Computed values

VAl₄C₄ in P2₁/m; r²SCAN; volume: 11 Å³ per atom
TaNbGe2As6 in C2/m; r2SCAN+rVV10; volume: 20 Å³ per atom
ScW₂N₅ in R32; r²SCAN; volume: 16 Å³ per atom
Ag₄Cu₅O₁₀ in P1̄; r²SCAN; volume: 12 Å³ per atom
NiScAlS₄ in Cc; r2SCAN+rVV10; volume: 18 Å³ per atom
Fe₅PdGa₆ in Immm, spin-paired calculation; r²SCAN; volume: 12 Å³ per atom
Ti₂TaCN₂ in P3̄m1; r²SCAN; volume: 10 Å³ per atom
YbPaO₃ in Pnma; r²SCAN; volume: 15 Å³ per atom